First-principles data

Within GGA-PBEsol, a neutral Ga vacancy (site 3 of 7) in Ga7As4Sb3 in Cm (28-atom cell) is found to have a calculated gap between filled and empty levels of 0.000 eV.
Mo at the Sn position in atokite (Pd3Sn) (1/8 substitution) was studied in SCAN (remark: doubtful: the moment doesn't fit the electron count, so bands are partly filled on this k-mesh), where its calculated gap between filled and empty levels equals 0.000 eV.
A neutral missing Pt atom (next to 6 Se) in a sheet of VPt2SSe5 (cell size N_atoms = 27) was studied in GGA-PBEsol (remark: doubtful: the moment doesn't fit the electron count, so bands are partly filled on this k-mesh), where its calculated gap between filled and empty levels equals 0.000 eV.
As at the Sb position in In3AlP3Sb in Pm (1/4 substitution) was studied in BLYP+D3, where its calculated gap between filled and empty levels equals 0.169 eV.
Neutral antisite Ga on the In sublattice (site 1 of 2) in In4GaAs5 in I-4m2 (cell size N_atoms = 30) was studied in r²SCAN, where its calculated gap between filled and empty levels equals 0.098 eV.
O at the F position (3-fold site) in LiCaUF8 in I-4 (6.25% O-doped) was studied in HSE, where its calculated gap between filled and empty levels equals 3.136 eV, its net spin moment of the cell equals 1 μB and its largest spin moment on one atom equals 0.860 μB.
Fe substituting for Mo (site 1 of 3) in WMo3SSe7 in Pm (1 in 12) was studied in rVV10, where its calculated gap between filled and empty levels equals 0.183 eV.
Within LAK, As at the Se position (site 2 of 3) in HfZrSSe3 in P2/m (1/12 substitution) is found to have a calculated gap between filled and empty levels of 0.000 eV.